cadmium metaarsenate (CdAs$_{2}$O$_{6}$) (P-31m), V$_\text{As}^{×}$ defect, calculated in a cell of 27 atoms / r2SCAN+rVV10 / total spin moment per cell: 5 μ_B / largest on-site spin moment: 0.614 μ_B
Ag1 As1 Ba1 (P6$_{3}$/mmc), V$_\text{As}^{×}$ defect, calculated in a cell of 24 atoms / LAK (remark: doubtful: the moment doesn't fit the electron count, so bands are partly filled on this k-mesh) / total spin moment per cell: 0.556 μ_B / largest on-site spin moment: 0.028 μ_B
W2SSe3 (P3m1), neutral W vacancy (next to 6 Se), 24-atom cell / optB88-vdW (remark: doubtful: the moment doesn't fit the electron count, so bands are partly filled on this k-mesh) / total spin moment per cell: 0.559 μ_B / largest on-site spin moment: 0.065 μ_B
Ge1 N8 Si5 (I-4), Bi$_\text{Si}$ defect (site 2 of 2), site fraction 1/20 / r2SCAN / total spin moment per cell: 1 μ_B / largest on-site spin moment: 0.142 μ_B
Co1 Li1 N2 Sr2 (P4$_{2}$/mnm), Mg$_\text{Li}$ defect, site fraction 1/4 / AM05+U (remark: doubtful: the moment doesn't fit the electron count, so bands are partly filled on this k-mesh) / total spin moment per cell: 7.845 μ_B / largest on-site spin moment: 1.873 μ_B
magnesium sulphide (MgS) (P6$_{3}$mc), In$_\text{Mg}$ defect (site 1 of 2), site fraction 1/16 / B3LYP (remark: doubtful) / total spin moment per cell: 0.500 μ_B / largest on-site spin moment: 0.111 μ_B
InGaN2 (P3m1), C substituting for N (next to 1 Ga and 3 In), 1 in 18 / PBEsol (remark: doubtful: the moment doesn't fit the electron count, so bands are partly filled on this k-mesh) / total spin moment per cell: 0.778 μ_B / largest on-site spin moment: 0.164 μ_B
rutile-type silicon dioxide, P$_\text{O}$ defect, biaxial ε$_{∥}$ = +1% on (001), doping level 1/16 / PBE+rVV10L / total spin moment per cell: 1 μ_B / largest on-site spin moment: 0.403 μ_B
Al1 Ga1 P2 (P3m1), V$_\text{Al}^{×}$ defect, calculated in a cell of 36 atoms / PBEsol / total spin moment per cell: 1.073 μ_B / largest on-site spin moment: 0.176 μ_B
alpha-germanium(IV) nitride, V$_\text{N}^{×}$ defect (site 2 of 4), calculated in a cell of 28 atoms / PBEsol (remark: doubtful) / total spin moment per cell: 0.407 μ_B / largest on-site spin moment: 0.019 μ_B
Co3Sn2S2 (R-3m), P substituting for S, 1 in 8 / PBE / total spin moment per cell: 3 μ_B / largest on-site spin moment: 0.295 μ_B
Mo1 S2 Te2 V1 (P3m1), v$_\text{Te}^{×}$ defect (next to 3 Mo), calculated in a cell of 24 atoms / HSE06 / total spin moment per cell: 4.004 μ_B / largest on-site spin moment: 1.071 μ_B
In1 Sb1 Se2 Te1, Sn$_\text{Sb}$ defect in a sheet, x_Sn = 25% / PBE (remark: doubtful) / total spin moment per cell: 0.000 μ_B / largest on-site spin moment: 0.000 μ_B
willemite-II silicon nitride, Al$_\text{Si}$ defect, x_Al = 16.7% / mBJ (remark: doubtful) / total spin moment per cell: 1 μ_B
TiPb2S6 (P-3m1), N substituting for S (site 1 of 3), 16.7% N / LDA (remark: doubtful: the moment doesn't fit the electron count, so bands are partly filled on this k-mesh) / total spin moment per cell: 0.881 μ_B / largest on-site spin moment: 0.527 μ_B
S1 Te4 Zn5 (R3m), Sb$_\text{Zn}$ defect (site 2 of 5), site fraction 1/20 / r2SCAN / total spin moment per cell: 1 μ_B / largest on-site spin moment: 0.290 μ_B
calcite-type manganese(II) carbonate, F$_\text{i}^{×}$ defect, calculated in a cell of 40 atoms / r2SCAN+rVV10 / total spin moment per cell: 1 μ_B / largest on-site spin moment: 4.254 μ_B
Al4 As1 P3 (R3m), Te$_\text{P}$ defect (site 4 of 6), x_Te = 16.7% / LAK (remark: doubtful: the moment doesn't fit the electron count, so bands are partly filled on this k-mesh) / total spin moment per cell: 0.511 μ_B / largest on-site spin moment: 0.040 μ_B
InGaAs2 (P3m1), neutral As vacancy (site 3 of 6), 48-atom cell / PBEsol (remark: doubtful) / total spin moment per cell: 0.331 μ_B / largest on-site spin moment: 0.018 μ_B
tetragonal cesium hydrogen difluoride, V$_\text{Cs}^{×}$ defect, calculated in a cell of 32 atoms / PBEsol / total spin moment per cell: 0.997 μ_B / largest on-site spin moment: 0.042 μ_B
Ge2 Li1 N3 (Cmc2$_{1}$), Sb$_\text{Ge}$ defect, site fraction 1/12 / r2SCAN / total spin moment per cell: 1 μ_B / largest on-site spin moment: 0.237 μ_B
H6 Na2 O10 S1 Se1 (P1), Hg$_\text{Na}$ defect (site 1 of 2), site fraction 1/4 / PBEsol / total spin moment per cell: 1 μ_B / largest on-site spin moment: 0.242 μ_B
SnSiO4 (P-421m), neutral Sn vacancy, 24-atom cell / PBEsol+D3 / total spin moment per cell: 3.927 μ_B / largest on-site spin moment: 0.513 μ_B
In1 O6 Sc2 Y1 (R3), In$_\text{i}^{×}$ defect, calculated in a cell of 40 atoms / LDA / total spin moment per cell: 1 μ_B / largest on-site spin moment: 0.221 μ_B
Al1 Ga2 N4 Sc1 (P-42m), Pb$_\text{Ga}$ defect, site fraction 1/8 / PBEsol / total spin moment per cell: 0.925 μ_B / largest on-site spin moment: 0.130 μ_B
Al1 As3 Ga2 (P3m1), V$_\text{As}^{×}$ defect (next to 4 Ga), calculated in a cell of 24 atoms / PBE0 (remark: doubtful) / total spin moment per cell: 0.500 μ_B / largest on-site spin moment: 0.054 μ_B
Ca1 Hf2 O5 (Cmcm), N$_\text{O}$ defect (next to 2 Ca and 2 Hf), site fraction 1/20 / LDA / total spin moment per cell: 0.998 μ_B
Al1 In1 Se4 Zn1 (I-4), V$_\text{Al}^{×}$ defect, calculated in a cell of 35 atoms / r2SCAN / total spin moment per cell: 3 μ_B / largest on-site spin moment: 0.342 μ_B
Cu3Co3S4Se2 (P3m1), Cl substituting for Se (3-fold site), 16.7% Cl / WC (remark: doubtful) / total spin moment per cell: 4.619 μ_B
C4 Ge3 Si1 (P-43m), Bi$_\text{Si}$ defect, site fraction 1/4 / r2SCAN (remark: doubtful: the moment doesn't fit the electron count, so bands are partly filled on this k-mesh) / total spin moment per cell: 0.777 μ_B / largest on-site spin moment: 0.103 μ_B
Lu2CdS4 (Fd-3m), neutral Lu vacancy, 28-atom cell / PBE+D3(BJ) (remark: doubtful: the moment doesn't fit the electron count, so bands are partly filled on this k-mesh) / total spin moment per cell: 2.222 μ_B / largest on-site spin moment: 0.273 μ_B
Al1 Ga1 O3, Sn$_\text{Ga}$ defect in a sheet, site fraction 1/7 / AM05 (remark: doubtful: the moment doesn't fit the electron count, so bands are partly filled on this k-mesh) / total spin moment per cell: 0.777 μ_B / largest on-site spin moment: 0.174 μ_B